{"compound": "PrOBr", "space_group": "P4/nmm", "method": "r2SCAN shifted to the HSE06 gap", "refractive index at long wavelengths": 2.04, "electronic permittivity": 4.15, "refractive index at 589 nm": 2.08, "birefringence at long wavelengths": 0.065, "birefringence at 589 nm": 0.068, "Abbe number": 35}
{"compound": "B2BiFO4", "space_group": "P32", "method": "r2SCAN shifted to the HSE06 gap", "refractive index at long wavelengths": 1.88, "electronic permittivity": 3.54, "refractive index at 589 nm": 1.91, "birefringence at long wavelengths": 0.034, "birefringence at 589 nm": 0.036, "Abbe number": 42}
{"compound": "Cl6MgNiRb", "space_group": "C2", "method": "r2SCAN+U+rVV10 shifted to the HSE06 gap", "refractive index at long wavelengths": 1.98, "electronic permittivity": 3.94, "refractive index at 589 nm": 1.24, "birefringence at long wavelengths": 0.501, "birefringence at 589 nm": 0.657, "onset of direct absorption at 1 per μm [eV]": 1.49}
{"compound": "Br6CdCl2Sr3", "space_group": "C2/m", "method": "r2SCAN+rVV10 shifted to the HSE06 gap", "refractive index at long wavelengths": 1.76, "electronic permittivity": 3.10, "refractive index at 589 nm": 1.79, "birefringence at long wavelengths": 0.028, "birefringence at 589 nm": 0.030, "Abbe number": 33}
{"compound": "KP2Se6Y", "space_group": "P212121", "method": "r2SCAN+rVV10 shifted to the HSE06 gap", "refractive index at long wavelengths": 2.52, "electronic permittivity": 6.37, "refractive index at 589 nm": 2.72, "birefringence at long wavelengths": 0.073, "birefringence at 589 nm": 0.073, "Abbe number": 9.1}
{"compound": "La2MnNiO6", "space_group": "Fm-3m", "method": "r2SCAN+U shifted to the HSE06 gap", "refractive index at long wavelengths": 2.43, "electronic permittivity": 5.93, "refractive index at 589 nm": 2.59, "onset of direct absorption at 1 per μm [eV]": 3.39, "calculated onset above band gap [eV]": 0.93, "onset of direct absorption at 10 per μm [eV]": 3.39}
{"compound": "CaGeS2", "space_group": "P21/m", "method": "r2SCAN+rVV10 shifted to the HSE06 gap", "refractive index at long wavelengths": 3.03, "electronic permittivity": 9.19, "refractive index at 589 nm": 3.30, "birefringence at long wavelengths": 0.424, "birefringence at 589 nm": 0.752, "onset of direct absorption at 1 per μm [eV]": 1.50}
{"compound": "F2KO2V", "space_group": "P21/m", "method": "r2SCAN shifted to the HSE06 gap", "refractive index at long wavelengths": 1.85, "electronic permittivity": 3.42, "refractive index at 589 nm": 1.92, "birefringence at long wavelengths": 0.368, "birefringence at 589 nm": 0.467, "Abbe number": 15}
{"compound": "CoNiO6Te2", "space_group": "C2", "method": "r2SCAN+U shifted to the HSE06 gap", "refractive index at long wavelengths": 2.03, "electronic permittivity": 4.10, "refractive index at 589 nm": 2.08, "birefringence at long wavelengths": 0.162, "birefringence at 589 nm": 0.180, "Abbe number": 24}
{"compound": "AlMgRbS3", "space_group": "Cmcm", "method": "r2SCAN shifted to the HSE06 gap", "refractive index at long wavelengths": 1.99, "electronic permittivity": 3.95, "refractive index at 589 nm": 2.04, "birefringence at long wavelengths": 0.052, "birefringence at 589 nm": 0.059, "Abbe number": 26}
{"compound": "ordered TlGa0.5Al0.5S2", "space_group": "I-4", "method": "r2SCAN shifted to the HSE06 gap + spin-orbit coupling", "refractive index at long wavelengths": 2.54, "electronic permittivity": 6.43, "refractive index at 589 nm": 2.73, "birefringence at long wavelengths": 0.211, "birefringence at 589 nm": 0.252, "onset of direct absorption at 1 per μm [eV]": 2.85}
{"compound": "Br2Cl2W", "space_group": "C2/m", "method": "r2SCAN+U+rVV10 shifted to the HSE06 gap", "refractive index at long wavelengths": 2.26, "electronic permittivity": 5.13, "refractive index at 589 nm": 2.56, "birefringence at long wavelengths": 0.235, "birefringence at 589 nm": 0.577, "onset of direct absorption at 1 per μm [eV]": 1.43}
{"compound": "Mg3Sb2", "space_group": "C2/m", "method": "r2SCAN+rVV10 shifted to the HSE06 gap", "refractive index at long wavelengths": 3.32, "electronic permittivity": 11.0, "refractive index at 589 nm": 4.24, "birefringence at long wavelengths": 0.218, "birefringence at 589 nm": 0.514, "onset of direct absorption at 1 per μm [eV]": 1.64}
{"compound": "Rb3CeU2O9", "space_group": "P3m1", "method": "r2SCAN+U shifted to the HSE06 gap", "refractive index at long wavelengths": 2.05, "electronic permittivity": 4.21, "refractive index at 589 nm": 2.12, "birefringence at long wavelengths": 0.001, "birefringence at 589 nm": 0.001, "Abbe number": 22}
{"compound": "CaGeN2", "space_group": "I-42d", "method": "r2SCAN shifted to the HSE06 gap", "refractive index at long wavelengths": 2.22, "electronic permittivity": 4.91, "refractive index at 589 nm": 2.28, "birefringence at long wavelengths": 0.082, "birefringence at 589 nm": 0.080, "Abbe number": 26}
{"compound": "C18H20CuN2O4", "space_group": "P-1", "method": "r2SCAN+rVV10 shifted to the HSE06 gap", "refractive index at long wavelengths": 1.81, "electronic permittivity": 3.27, "refractive index at 589 nm": 1.86, "birefringence at long wavelengths": 0.504, "birefringence at 589 nm": 0.571, "Abbe number": 20}
{"compound": "BeCl2", "space_group": "I41/acd", "method": "r2SCAN shifted to the HSE06 gap", "refractive index at long wavelengths": 1.66, "electronic permittivity": 2.77, "refractive index at 589 nm": 1.68, "birefringence at long wavelengths": 0.003, "birefringence at 589 nm": 0.003, "Abbe number": 57, "measured": "BeCl2 (phase not stated): refractive index = 1.719 (293 K)"}
{"compound": "Bi2ClF5", "space_group": "Immm", "method": "r2SCAN shifted to the HSE06 gap + spin-orbit coupling", "refractive index at long wavelengths": 2.01, "electronic permittivity": 4.02, "refractive index at 589 nm": 2.08, "birefringence at long wavelengths": 0.218, "birefringence at 589 nm": 0.273, "Abbe number": 19}
{"compound": "Fr6SnCl8", "space_group": "R-3", "method": "r2SCAN+rVV10 shifted to the HSE06 gap", "refractive index at long wavelengths": 1.74, "electronic permittivity": 3.02, "refractive index at 589 nm": 1.77, "birefringence at long wavelengths": 0.002, "birefringence at 589 nm": 0.003, "Abbe number": 28}
{"compound": "Li2Rb2Se4U", "space_group": "C2/m", "method": "r2SCAN+rVV10 shifted to the HSE06 gap", "refractive index at long wavelengths": 2.10, "electronic permittivity": 4.40, "refractive index at 589 nm": 2.18, "birefringence at long wavelengths": 0.103, "birefringence at 589 nm": 0.134, "onset of direct absorption at 1 per μm [eV]": 2.81}
{"compound": "AsCl4P3Sr8", "space_group": "R-3m", "method": "r2SCAN+rVV10 shifted to the HSE06 gap", "refractive index at long wavelengths": 2.26, "electronic permittivity": 5.12, "refractive index at 589 nm": 2.58, "birefringence at long wavelengths": 0.019, "birefringence at 589 nm": 0.150, "onset of direct absorption at 1 per μm [eV]": 2.26}
{"compound": "NpOF", "space_group": "Pmmn", "method": "r2SCAN shifted to the HSE06 gap", "refractive index at long wavelengths": 2.05, "electronic permittivity": 4.20, "refractive index at 589 nm": 2.18, "birefringence at long wavelengths": 0.101, "birefringence at 589 nm": 0.145, "onset of direct absorption at 1 per μm [eV]": 2.82}
{"compound": "F8In2Zn3", "space_group": "C2/m", "method": "r2SCAN+rVV10 shifted to the HSE06 gap", "refractive index at long wavelengths": 1.75, "electronic permittivity": 3.07, "refractive index at 589 nm": 1.82, "birefringence at long wavelengths": 0.117, "birefringence at 589 nm": 0.162, "Abbe number": 13}
{"compound": "ordered AgInTe1.5Se0.5", "space_group": "C2", "method": "r2SCAN+rVV10 shifted to the HSE06 gap", "refractive index at long wavelengths": 2.96, "electronic permittivity": 8.76, "refractive index at 589 nm": 3.42, "birefringence at long wavelengths": 0.025, "birefringence at 589 nm": 0.091, "onset of direct absorption at 1 per μm [eV]": 1.06}